First-principles data

[r2SCAN+U] La3CeCu2O8 (P4mm): cell volume per atom = 14.0 Å³/atom
[r2SCAN+rVV10 shifted to the HSE06 gap] tetragonal WKRb2S4 (No. 82): calculated E_onset − Eg = 0.91 eV, photon energy at which the direct absorption coefficient reaches 10 μm⁻¹ = 1.85 eV, α_direct at λ = 589 nm = 5.2 per μm, ideal solar conversion efficiency of a 0.5 micron thick PV cell without phonon-assisted absorption = 12.4 %